Computed values

formula	system	theory	E − E(P63mc, form 1) [meV atom⁻¹]
8H-silicon carbide	initialized in form 2 of P63mc	PET-OMAD-S (machine-learned potential)	0.32